Simulation summary

crystal	space group	case	method	remark	result
gas-phase reaction Si(CH3)3(N(CH3)2) + SiF(OSiH3)3 → SiF(CH3)3 + Si(OSiH3)3(N(CH3)2)	-	second reactant: a molecular model of a fluoride; surface modeled: silica	PBE0-D3(BJ)//ωB97X-D3(BJ)	not checked against measurements	reaction enthalpy at 298 K -18.8 kJ/mol
low-density a-InGaZnO₄ (ρ = 5.53 g/cm³)	-	Ga atom (bonded to 4 O; 3.88 Å from the defect) at an O vacancy (charge 0; the missing O was bonded to 2 Ga and 2 Zn; nearest metals Ga at 1.2 Å, Zn at 1.8 Å, Zn at 1.9 Å, Ga at 2.6 Å and Ga at 2.9 Å)	LAK on r2SCAN geometries	such values missed their lab check; a learned potential made the glass	quadrupole coupling C_Q of ⁷¹Ga -7.5 MHz
CH₃NC(ads) on IrAl(110) with Al/Ir termination	-	-	r2SCAN+rVV10//rev-vdW-DF2	the same calculation in rev-vdW-DF2 missed its lab check	formation energy (against CH4(g), NH3(g) and H2(g)) 2.40 eV
Y/Ta co-doped tetragonal ZrO₂ (P42/nmc) with 6.25% Y and 6.25% Ta on the cation sites	-	stress-free, one quasi-random Zr28Y2Ta2O64 cell	r2SCAN	not checked against measurements	mean optical permittivity 5.03
non-crystalline In–Ga–Zn oxide with [In]:[Ga]:[Zn] = 10:1:1	-	O atom (bonded to 2 In and 1 Ga; 3.00 Å from the defect) at an O vacancy (charge +2; the missing O was bonded to 3 In; nearest metals In at 2.3 Å, In at 2.5 Å, In at 3.0 Å, In at 3.2 Å and In at 3.5 Å)	r2SCAN	not checked against measurements; a learned potential made the glass; without the cell's charged background, about 0.2 eV higher per unit of positive charge; with the core hole its sign may differ	initial-state O 1s binding-energy shift (relative to its element's mean in the defect-free film) 0.13 eV; initial-state O 1s binding-energy shift (relative to the same atom without the defect) 0.23 eV
α-silicon nitride	#159	Er_Si defect, on the 6c site with 4 N neighbours at a mean 1.74 Å	G0W0@r2SCAN + r2SCAN relaxation energies	a charge may not be stable; the host's gap may be too narrow; not converged with the cell's size; not checked against measurements; 4f levels left out	transition level above valence band (+1/0) 1.86 eV; transition level above valence band (0/-1) 1.29 eV
tetragonal (P42/nmc) phase of ZrO₂ doped with Bi on 6.25% of cation sites, with 1.56% of the O sites vacant for charge compensation	-	stress-free, one quasi-random Zr30Bi2O63 cell	PBEsol	the same calculation in r2SCAN+rVV10 missed its lab check	energy relative to the polar Pca21 phase 9.9 meV per formula unit
aqueous cleavage of the Si-O bond of Si(OSiH3)2F-OSiH3 (a cluster model of SiO2) by water (helped by NH4⁺)	-	3 further explicit waters, etchant at 1 mol/L, associative path	r2SCAN-D4/SMD//B3LYP-D4	this method missed its lab check	Gibbs energy barrier at 25 °C (largest rise from the reactants or any minimum reached first) 60.9 kJ/mol; log10 of the Eyring rate per bond in s⁻¹ (25 °C, 1 mol/L of etchant) 2.1
silicon	-	Sn_Si-Siᵢ, net spin 0 μB at charge +2 and 1 μB at charge +1	r2SCAN	one charge is never the lowest (negative U); such barriers missed their lab check, and real ones can be far lower	classical capture barrier from the configuration-coordinate curves (hole capture at charge +1) 0.02 eV
non-crystalline In–Ga–Zn oxide with [In]:[Ga]:[Zn] = 1:3:2	-	Zn atom (bonded to 3 O and 1 H; to 4 O without the defect; 1.67 Å from the defect) at interstitial H (charge -1; as H on metal; nearest metals Zn at 1.7 Å, Zn at 1.7 Å, Ga at 2.8 Å, Ga at 3.0 Å and Ga at 3.4 Å)	LAK on r2SCAN geometries	such values missed their lab check; a learned potential made the glass; usually not the lowest form at this charge	quadrupole coupling C_Q of ⁶⁷Zn -21.9 MHz
the reaction TaNF2* + H* → TaNF* + HF* on N-terminated ε-TaN(10-11)	-	-	rev-vdW-DF2	this method missed its lab check; the saddle is only one stage's, and another may be higher; freeing the products takes more than this barrier; DFT didn't follow the whole path; a reactant or product has no intact minimum	activation barrier from the separately adsorbed reactants 3.11 eV
vacuum-separated HfO₂ (110) slab containing 6 cation planes and constructed from the tetragonal structure (space group P42/nmc)	-	indexed on a 3.6 × 3.6 × 5.2 Å cell, with 1 H2O taken up on each face per 26 Å² cell	one-shot HSE06 on r2SCAN+rVV10 orbitals and geometries	not checked against measurements; it may have no barrier to the lower form; the bare film was held to its symmetry; sensitive to the arrangement of H; only metastable	change in ionisation energy from the bare film (from the bulk band edge, mean of both faces) -0.98 eV
(0001) surface of fluorinated α-Al₂O₃, 15.3 F atoms/nm²	-	ligand transfer F* + BBr3 → Br* + BFBr2, which hands Br to a top Al atom (originally bonded to 3 O and 3 F), 1.37 nm² cell	ωB97M-V//r2SCAN+rVV10	not checked against measurements; a surface atom is also pulled from its site; the product has a lower form	reaction energy (from the separated reactants to the separated products) 2.04 eV; desorption energy of the gaseous product 0.49 eV
a-InGaZnO (In:Ga:Zn = 5:1:6) with one O atom replaced by F	-	mean over sites, Fermi level at the conduction band minimum, against ½F2 and ½O2	HISS	a learned potential made the glass; not checked against measurements; some sites trap no further electrons; some of its traps are shallow in r2SCAN, and may ionise in a larger cell	formation energy (charge -1) 0.43 eV
CN* on Si-terminated t-WSi₂(112)	-	-	rev-vdW-DF2	-	net Bader charge on the adsorbate -0.85 e; work function change on adsorption (one adsorbate per 1.24 nm²) 0.77 eV; highest harmonic wavenumber of the adsorbate 2163 cm-1
Cu native-oxide surrogate, Cu₂O(100) with 5.6 bridging OH per square nanometer	-	reaction [C2H3O2]* + MoCl5 → Cl* + [C2H3O2]MoCl4* at a full inhibitor layer of acetic acid (bound by AcOH + OH* → C2H3O2* + H2O; 5.6 per nm²), less one molecule per cell,, 1.43 nm² cell	optB88-vdW//r2SCAN+rVV10	not checked against measurements; from a constrained structure, not a true saddle; the constraint may raise the top	transition-state energy (relative to the separated reactants) -0.66 eV; activation barrier (from the adsorbed state) 0.41 eV
H interstitial in amorphous In-Zn-O (In:Zn = 1:2)	-	charge 0, with H bonded to Zn at 1.66 Å, In at 2.18 Å, and 2.35 Å from the nearest O	r2SCAN	a learned potential made the glass	Bader charge of H -0.20 e
gas-phase dissociative ionization e⁻ + WO2(NMe2) → WO(NMe2)⁺ + O + 2 e⁻	-	-	PBE0-D3(BJ)//ωB97X-D3(BJ)	not checked against measurements; a ground state's spin is unsure	thermochemical threshold energy at 0 K 14.59 eV
unsupported (001) nanosheet comprising 6 cationic layers of orthorhombic Pca21-Hf₀.₅Zr₀.₅O₂	-	polar axis c, Hf and Zr in alternate planes, with 2 HCl taken up on each face per 26 Å² cell, faces named by its polarization as cut	r2SCAN+rVV10	not checked against measurements; the film left that phase as it relaxed, and what it became depends on the search	change from the bulk in the spacing between cation layers 1 and 2 (counted from the polarization's positive face) -8.3 %; change from the bulk in the spacing between cation layers 2 and 3 (counted from the polarization's positive face) 6.9 %; change from the bulk in the spacing between cation layers 3 and 4 (counted from the polarization's positive face) -7.4 %; change from the bulk in the spacing between cation layers 4 and 5 (counted from the polarization's positive face) 6.9 %; change from the bulk in the spacing between cation layers 5 and 6 (counted from the polarization's positive face) -8.3 %
gas-phase reaction Ta(NEtMe)5 + HF → TaF(NEtMe)4 + HNEtMe	-	-	transition-state theory on PBE0-D3(BJ)	not checked against measurements; the reactants first form a complex; the barrier from the reactants' complex may be much higher	log10 of the rate per molecule in s⁻¹ under 100 Pa of the co-reactant (200 °C) 3.6; log10 of the rate per molecule in s⁻¹ under 100 Pa of the co-reactant (300 °C) 3.2; log10 of the rate per molecule in s⁻¹ under 100 Pa of the co-reactant (400 °C) 3.0
the aqueous cleavage of the Ge-N bond of Ge(OH)3-NHGe(OH)3 (a cluster model of the oxidised surface of a nitride of Ge) by HF	-	3 further explicit waters, etchant at 1 mol/L, associative path	ωB97M-V/SMD//B3LYP-D4	this method missed its lab check	gas-phase electronic part of the Gibbs energy barrier at 25 °C -66.1 kJ/mol; continuum solvation part of the Gibbs energy barrier at 25 °C 21.8 kJ/mol; zero-point part of the Gibbs energy barrier at 25 °C 10.6 kJ/mol; thermal enthalpy part of the Gibbs energy barrier at 25 °C -4.8 kJ/mol; entropic (-TΔS) part of the Gibbs energy barrier at 25 °C 63.7 kJ/mol
Gd-substituted polar orthorhombic ZrO₂ with Gd on 6.25% of cation sites and 1.56% of the O sites vacant to compensate it	-	(111) film at -2% biaxial strain, one quasi-random Zr30Gd2O63 cell	r2SCAN+rVV10	the polar phase is strongly distorted	effective coordination number of Gd 7.5; mean bond length of Gd 2.344 Å; effective coordination number of Zr 6.6; mean bond length of Zr 2.136 Å; effective coordination number of O 3.4; mean bond length of O 2.145 Å
bare (101)-oriented anatase TiO₂ substrate	-	ordered monolayer of the amine C10H6F17N (R-NH2 → RNH2*, R = 1H,1H,2H,2H-perfluorodecyl), 2.07 molecules per nm², 2 per cell	optB88-vdW on rev-vdW-DF2 geometries	this kind of calculation missed its lab check; such changes were mostly too negative	change in work function on coating (the step in the vacuum level, with no band bending) -1.22 eV
reaction H2O* → OH* + H* on Si-terminated CoSi2(111) precovered with 5.4 SiCl per nm²	-	1.12 nm² cell	harmonic transition-state theory on optB88-vdW//rev-vdW-DF2	the same calculation in rev-vdW-DF2 missed its lab check on clean surfaces' barriers; any barrier to entering the layer is left out	log10 of the reaction probability per collision from the gas (300 °C, if the layer doesn't block it) -1.7
non-crystalline In-Zn oxide of metal composition In:Zn = 1:5	-	O atom (bonded to 1 In and 2 Zn; 1.63 Å from the defect) at interstitial H (charge -1; as a hydroxyl; nearest metals Zn at 2.4 Å, Zn at 2.5 Å, In at 2.6 Å, Zn at 2.7 Å and In at 2.9 Å)	r2SCAN	not checked against measurements; a learned potential made the glass; it may ionize in a larger cell; metals trap two of the electrons, and in HSE06 such forms are almost never as stable as charge +1; without the cell's charged background, about 0.2 eV higher per unit of positive charge; with the core hole its sign may differ	initial-state O 1s binding-energy shift (relative to its element's mean in the defect-free film) -0.60 eV; initial-state O 1s binding-energy shift (relative to the same atom without the defect) -0.03 eV
cubic indium(III) oxide	-	Mg_In defect, charge 0, spin 1/2, on the In site with 6 O at a mean 2.19 Å, about C2 symmetry, nucleus: In with 6 O at 2.12 to 2.24 Å, 4.45 Å from the atom with the most spin, mean of 2 alike	r2SCAN on HSE06 geometries	a lower, rearranged state exists; the isotropic part lacks core polarization	isotropic ¹¹⁵In hyperfine coupling a -10.1 MHz; axial ¹¹⁵In hyperfine coupling b (A∥ = a + 2b) 0.21 MHz
the reaction Ru(C6H6)(chd)* → Ru(cyclo[CCHCHCHCHCH])(chd)* + H* on Ru(0001)	-	chd: 1,3-cyclohexadiene	RPBE//rev-vdW-DF2	the reactant is unbound in this method, so this means little	activation barrier from the adsorbed reactant 0.53 eV
reaction [Hg(H₂O)₆]²⁺ + C₆H₄N₃⁻ ⇌ [Hg(C₆H₅N₃)(OH)(H₂O)₂]⁺ + 3 H₂O in aqueous solution	-	ligand, in any protonation state: benzotriazole	r2SCAN-D4/SMD//B3LYP-D4 with no outer waters	the same calculation in ωB97M-V/SMD missed its lab check; the method's mean absolute error on like measurements is 8.8 log units	log10 of the binding constant at 25 °C 18.7
gas-phase reaction GaMe3(NH3) → GaMe3 + NH3	-	-	a collision-limit estimate on ωB97M-V//PBE0-D3(BJ)	not checked against measurements	log10 of an upper bound on the high-pressure rate constant in s⁻¹ (200 °C) 10.2; log10 of an upper bound on the high-pressure rate constant in s⁻¹ (300 °C) 11.4; log10 of an upper bound on the high-pressure rate constant in s⁻¹ (400 °C) 12.2
reaction COH* → OH* + C* on Ni/Si-terminated NiSi(010) (axes b < a < c)	-	-	rev-vdW-DF2	this method missed its lab check	activation barrier from the adsorbed reactant 0.44 eV
zinc oxide	-	Liᵢ defect, charge +1, no free-carrier scattering, averaged over directions	HSE06 (partly with r2SCAN force constants) + T-matrix and Boltzmann transport	the same calculation in r2SCAN missed its lab check on dopants that give free carriers; the defect's scattering is probably a little low	lattice thermal conductivity at 300 K (1e17 defects/cm³) 54.1 W/(m K); lattice thermal conductivity at 300 K (1e18 defects/cm³) 54.0 W/(m K); lattice thermal conductivity at 300 K (1e19 defects/cm³) 52.4 W/(m K); lattice thermal conductivity at 300 K (1e20 defects/cm³) 42.5 W/(m K); lattice thermal conductivity at 300 K (1e21 defects/cm³) 21.9 W/(m K)
gallium phosphide	-	Mgᵢ defect, charge +2, no free-carrier scattering, 1e20 defects/cm³	r2SCAN + T-matrix and Boltzmann transport	this method missed its lab check on dopants that give free carriers; the defect's scattering is probably a little low	mean phonon-defect scattering rate (0.5 THz) 0.0036 ns⁻¹; mean phonon-defect scattering rate (1 THz) 0.078 ns⁻¹; mean phonon-defect scattering rate (1.5 THz) 0.64 ns⁻¹; mean phonon-defect scattering rate (2 THz) 4.0 ns⁻¹; mean phonon-defect scattering rate (3 THz) 61 ns⁻¹